hexagonal Mg (101̄0) deposited on rhombohedral B (011̄2); r2SCAN+rVV10 (remark: this method failed a lab check: work of separation); work of separation 2.65 J/m²
orthorhombic CsS (011) deposited on hexagonal BN (0001); r2SCAN+rVV10; work of separation 0.230 J/m²; shortest distance across 3.35 Å; interface dipole -0.292 eV
P-3m1 NiTe2(0001) on C2/m Lu2Si2O7(110); r2SCAN+rVV10 (remark: this method failed a lab check: work of separation); work of separation 0.440 J/m²
Fm-3m BaF2(110) on Pm-3m Na3OCl(110); r2SCAN+rVV10; work of separation 0.910 J/m²; shortest distance across 2.24 Å; interface dipole 0.721 eV